Crystal; Symmetry; Functional; Result
PmNd2Tl3Se6; C2/m; r2SCAN+rVV10 shifted to the HSE06 gap; "refractive index n (λ → ∞) 2.74; electronic dielectric constant 7.49; real refractive index (589 nm) 3.01; birefringence in the long-wavelength limit 0.041; Δn at 589 nm 0.053; direct optical absorption onset E_onset at 1 μm⁻¹ 2.63 eV"
Am2CrSbO7; Imma; r2SCAN+U shifted to the HSE06 gap; "refractive index n (λ → ∞) 2.17; electronic dielectric constant 4.71; real refractive index (589 nm) 2.30; birefringence in the long-wavelength limit 0.066; Δn at 589 nm 0.097; direct optical absorption onset E_onset at 1 μm⁻¹ 2.56 eV"
SrOHF; Pmn2_1; r2SCAN shifted to the HSE06 gap; "refractive index n (λ → ∞) 1.50; electronic dielectric constant 2.25; real refractive index (589 nm) 1.51; birefringence in the long-wavelength limit 0.011; Δn at 589 nm 0.013; Abbe no. 71"
PuCe3N6; P-1; r2SCAN shifted to the HSE06 gap; "refractive index n (λ → ∞) 3.05; electronic dielectric constant 9.29; real refractive index (589 nm) 3.69; birefringence in the long-wavelength limit 0.247; Δn at 589 nm 0.376; direct optical absorption onset E_onset at 1 μm⁻¹ 2.04 eV"
AgLaOS; Pcca; r2SCAN shifted to the HSE06 gap; "refractive index n (λ → ∞) 2.45; electronic dielectric constant 6.02; real refractive index (589 nm) 2.60; birefringence in the long-wavelength limit 0.035; Δn at 589 nm 0.044; Abbe no. 13"
Fr2RbLuF6; Fm-3m; r2SCAN shifted to the HSE06 gap; "refractive index n (λ → ∞) 1.49; electronic dielectric constant 2.23; real refractive index (589 nm) 1.50; Abbe no. 99; direct optical absorption onset E_onset at 1 μm⁻¹ 8.20 eV; calculated E_onset − Eg 0.43 eV"
BiHoRb2S4; P2/m; r2SCAN+rVV10 shifted to the HSE06 gap; "refractive index n (λ → ∞) 2.43; electronic dielectric constant 5.88; real refractive index (589 nm) 2.60; birefringence in the long-wavelength limit 0.184; Δn at 589 nm 0.246; Abbe no. 10"
Rb2U3O14Te2; P-1; r2SCAN shifted to the HSE06 gap; "refractive index n (λ → ∞) 1.87; electronic dielectric constant 3.49; real refractive index (589 nm) 1.91; birefringence in the long-wavelength limit 0.103; Δn at 589 nm 0.112; Abbe no. 27"